tetragonal Ge$_6$Si$_3$C [I-4m2] by BLYP (remark: doubtful) -> mean density of states in a window of roughly ±0.2 eV centred on E$_F$ 0.033 states/eV per atom
monoclinic C$_8$H$_2$F$_4$O$_4$ [C2/m], at 4.5 GPa by rVV10 -> volume 10 A^3/atom
hexagonal ordered Si$_{0.5}$Sn$_{0.5}$ [P6$_3$mc], +1% biaxial strain in the (0001) plane by mBJ -> computed energy band gap 0.6 eV
tetragonal ordered YTa$_{0.5}$Nb$_{0.5}$Si [P-4m2] by PBEsol -> lowest q = 0 optical phonon frequency ν$_{opt}$ (minus sign if imaginary) 126.5 cm-1
cubic Zn$_9$Se$_8$ [Fm-3m] by SevenNet-l3i5 (machine-learned potential) -> shear modulus (VRH average) 9.30 GPa, Hill Young's modulus E$_H$ 24.63 GPa, elastic stiffness c11 31.60 GPa, elastic stiffness c12 19.22 GPa, elastic stiffness c44 12.22 GPa, ν (Hill average) 0.324
tetragonal TiIrRhAl [I-4m2], on the lattice of TiIrRhGa by HSE06 -> computed energy band gap 0.0 eV
RuCl2F6 [R-3] by r2SCAN -> DOS spin polarization near E$_F$ 100 %, maximum site-projected spin moment 1.994 Bohr magnetons
okayamalite (Ca$_2$B$_2$SiO$_7$), +2% uniaxial strain along [100] by GW (G0W0 from PBEsol) -> computed direct gap E$_g$,dir 8.332 eV
C4H20B4Cl2N2O6 [P-1], at 1 GPa by optB86b-vdW -> computed energy band gap 3.8 eV
monoclinic MnAlB [C2/m] by PET-OMat-S (machine-learned potential) -> bulk modulus B 155 GPa
hafnium oxide (HfO$_2$), sheet by PBEsol -> thickness excluding van der Waals radii 1.914 Å, cell length a 3.208 Å
trigonal Ti$_2$Ir$_3$Ru$_3$ [P-3m1] by HSE06 -> computed energy band gap 0.0 eV